First-principles data

LAK run on orthorhombic MgOs3B4 (#63), r²SCAN meta-GGA geometry, axes labelled b, c, a from longest to shortest finished: product ρλ of resistivity and mean free path (constant mean free path, along a) = 16.9 ×10⁻¹⁶ Ω m², product ρλ of resistivity and mean free path (constant mean free path, along b) = 56.0 ×10⁻¹⁶ Ω m², product ρλ of resistivity and mean free path (constant mean free path, along c) = 10.5 ×10⁻¹⁶ Ω m², product ρλ of resistivity and mean free path (constant mean free path, from the conductivity's mean over directions) = 17.5 ×10⁻¹⁶ Ω m²
HSE06 on r²SCAN geometries run on a-InGaZnO4 model prepared by cooling at 270 K/ps, Ga atom (neighbours O at 1.92, 1.93, 2.01, 2.15 and 2.33 Å; H at 1.67 Å; nearest metal Ga at 2.83 Å; 1.67 Å from the defect) at an O vacancy holding one H (charge +1; as H on metal; the missing O was bonded to 1 In, 1 Ga and 2 Zn; nearest metals Ga at 1.9 Å, In at 2.2 Å, Zn at 2.3 Å, Zn at 2.5 Å and Zn at 3.6 Å) (remark: such values missed their lab check; a learned potential made the glass; includes a lasting rearrangement of the glass) finished: quadrupole coupling C_Q of ⁷¹Ga = -18.5 MHz, field-gradient asymmetry η = 0.33
transition-state theory on optB88-vdW//r²SCAN+rVV10 run on Cu2O(100) with 5.6 bridging OH per nm² (a model of copper's native oxide), reaction butanal → C4H7O* + H* (by C-H scission), 1.43 nm² cell, gas at 10 Pa (remark: r2SCAN+rVV10 missed its lab check on sticking probabilities; a by-product's leaving isn't counted; the product can fall back, so it assumes a further step that takes 1 s; with estimated vibrations) finished: log10 of the net rate per site in s⁻¹, ignoring competing reactions (150 °C) = -13.4, log10 of the net rate per site in s⁻¹, ignoring competing reactions (250 °C) = -13.6, log10 of the net rate per site in s⁻¹, ignoring competing reactions (350 °C) = -13.7, log10 of the net rate per site in s⁻¹, ignoring competing reactions (450 °C) = -13.8
dielectric-dependent r²SCAN hybrid on r²SCAN geometries run on cubic CdTe (#216), 30° Shockley partial dislocation, Burgers vector 1/6⟨112⟩, line along ⟨110⟩, glide plane (111), core structure: glide set, unreconstructed, dipole array with cores 22 Å apart (remark: not checked against measurements) finished: line energy (core, elastic and stacking fault parts, mean of the Cd and Te cores) = 0.213 eV/Å
a collision-limit estimate on r²SCAN-D4//PBE0-D3(BJ) run on gas-phase reaction Al(NEt2)3 → Al(NEt2)2 + NEt2 (remark: not checked against measurements) finished: log10 of an upper bound on the high-pressure rate constant in s⁻¹ (200 °C) = -17.7, log10 of an upper bound on the high-pressure rate constant in s⁻¹ (300 °C) = -11.0, log10 of an upper bound on the high-pressure rate constant in s⁻¹ (400 °C) = -6.2
RPBE ΔSCF on r²SCAN+rVV10 geometries run on bare Mo(110), N atom (bonded to H, C and N, and to Mo of the surface) of intact adsorbed benzotriazole, coverage 0.89 per nm² (remark: not checked against measurements) finished: core-level N 1s binding-energy shift (relative to N bonded to H, C and N in gaseous benzotriazole, after adding the adsorbate-free surface's work function) = -1.80 eV
HSE06 on r²SCAN geometries run on non-crystalline In-Ga oxide of metal composition In:Ga = 2:1, O atom (bonded to 1 In and 2 Ga; 3.02 Å from the defect) at an O vacancy (charge 0; the missing O was bonded to 2 In and 1 Ga; nearest metals In at 1.7 Å, In at 1.7 Å, Ga at 2.6 Å, Ga at 3.1 Å and Ga at 3.3 Å) (remark: such values missed their lab check; a learned potential made the glass; it may ionize in a larger cell) finished: quadrupole coupling C_Q of ¹⁷O = 5.48 MHz
DD-r²SCAN run on baddeleyite-type HfO2, F replacing O, O site with Hf coordination number 3 and average bond distance 2.08 Å, supercell moment 1 μB for charge 0, 0 μB for charge -1 finished: transition level above valence band (0/-1) = 6.21 eV, transition level below conduction band (0/-1) = 0.37 eV
optB88-vdW//rev-vdW-DF2 run on adsorbed SiH2F2 on Ir(211) (remark: the same calculation in rev-vdW-DF2 missed its lab check on binding energies; some starts fell apart, so it may be short-lived) finished: harmonic free energy of adsorption at 10 Pa (200 °C) = 0.70 eV, harmonic free energy of adsorption at 10 Pa (300 °C) = 0.92 eV, harmonic free energy of adsorption at 10 Pa (400 °C) = 1.12 eV
B2GP-PLYP-D3(BJ)//ωB97X-D3(BJ) run on the gas-phase dissociative electron attachment e⁻ + ScH3 → ScH2⁻ + H (remark: not checked against measurements) finished: thermochemical threshold energy at 0 K = 2.30 eV
r²SCAN+rVV10 run on a-Si:H with C_H = 10 at.% (simulation cell: H12Si108), one N2 molecule, lowest-energy interstitial site of one cell, centre 2.77 Å from the nearest pristine host atom, shortest contact with the host N···Si 2.77 Å, static configuration (remark: a learned potential made the glass; for the intact gas, which may also react with the glass) finished: Bader charge of the molecule = -0.20 e, bond length in the molecule = 1.122 Å, largest displacement of an atom of the glass = 0.15 Å, strain energy of the glass = 0.09 eV
harmonic transition-state theory on RPBE//rev-vdW-DF2 run on reaction Ru(acac)(CO)* → Ru(CO)* + acac* on Al-terminated RuAl(100), acac: acetylacetonate finished: log10 of the forward rate constant in s⁻¹ (200 °C) = 13.0, log10 of the forward rate constant in s⁻¹ (300 °C) = 13.1, log10 of the forward rate constant in s⁻¹ (400 °C) = 13.1, log10 of the backward rate constant in s⁻¹ (300 °C, per site at unit coverages) = 12.5